Simulation summary

## tetragonal Ag<sub>2</sub>WTe<sub>4</sub> (I-42m)
BEEF-vdW results
directionally averaged hole effective mass (harmonic mean): 0.574 m0
shear modulus (VRH average): 8.34 GPa
E<sub>VRH</sub>: 20.22 GPa
elastic stiffness coefficient c<sub>11</sub>: 39.35 GPa
elastic stiffness coefficient c<sub>12</sub>: 6.71 GPa